Calculations on In4RhLa (space group Pmma) with r²SCAN yield an In 5s orbital occupancy per atom of 1.0, a mean energy of the filled indium 5s states measured from the Fermi level of -6.23 eV, an In 5p orbital occupancy per atom of 2.0 and a mean energy of the filled indium 5p states measured from the Fermi level of -3.51 eV.
Calculations on Ga4Mn2Sc (space group I4/mmm) with r²SCAN yield a log-log slope of magnetic moment versus volume of 0.82 and a bulk modulus of 91.8 GPa.
With r²SCAN, we obtain for Au3Cu6Ge (space group P21/m) a shortest Cu–Ge distance of 2.52 angstrom, a Cu–Cu nearest-neighbor distance of 2.53 angstrom and a shortest Cu–Au distance of 2.61 angstrom.
With r²SCAN, we obtain for Zn2Ni4Ca3 (space group C2/m) an average net Bader charge per Ca atom of 1.31 e, an average net Bader charge per Ni atom of -0.81 e and an average net Bader charge per Zn atom of -0.35 e.
With r²SCAN, we obtain for Sc2Mn4Si5 (space group Ibam) an average volume of scandium atoms by Bader partitioning of 10.1 Å^3, an average volume of manganese atoms by Bader partitioning of 11.9 Å^3 and an average volume of silicon atoms by Bader partitioning of 16.9 Å^3.
Calculations on PuZnRbSe3 (space group Cmcm) with r2SCAN+rVV10 yield an electron mass parallel to the c-axis of 1.9 m_e and an effective electron mass in the a direction of 5.5 m_e.
Calculations on ZrCs2I4Cl2 (space group C2/m) with r2SCAN+rVV10 yield an energy above the convex hull of 27 meV/atom, a cohesive energy of 3.53 eV per atom, a density of 4.41 g/cm3 and a formation energy with SOC of -1.745 eV per atom.
Calculations on ZnBeGe2As4 (space group I-4) with HSE06 yield a computed E_g^dir of 1.60 eV, a computed band gap including spin-orbit coupling of 1.19 eV and a computed minimum direct band gap with spin-orbit coupling of 1.48 eV.
Calculations on ScK2RbI6 (space group R3) with r2SCAN+rVV10 yield a formation enthalpy of -1.55 eV per atom.
With r²SCAN, we obtain for GaIn2Hf9 (space group P4/mmm) a formation enthalpy of -0.20 eV per atom.
With r2SCAN+U+rVV10 shifted to the HSE06 gap, we obtain for MnKAsCl6 (space group P312) a zero-frequency electronic refractive index of 1.91, a high-frequency dielectric constant of 3.66, a n(589 nm) of 1.98, a static electronic birefringence of 0.039, a birefringence value (Δn) at λ = 589 nm of 0.049 and a reciprocal dispersive power of 18.
Calculations on In3Ni2La2 (space group C2/m) with r²SCAN yield a density of states at the Fermi energy of 0.70 per eV per atom.
Calculations on CrCsCl3 (space group C2/c) with r2SCAN+U+rVV10 yield an electron effective mass m* of 6.10 m_e.
With r²SCAN, we obtain for BaCuF4 (space group Cmc21) a magnetic moment of 0.00 μB/atom.
Calculations on Zn2Ca2Ge (space group C2/m) with r²SCAN yield a reflectance at 450 nm of 51 %, a reflectance at 550 nm of 48 %, a reflectance at 633 nm of 50 % and a reflectance at 650 nm of 51 %.
With r2SCAN+U, we obtain for LaUO4 (space group R-3m) a magnetic moment of 0.00 μB/atom.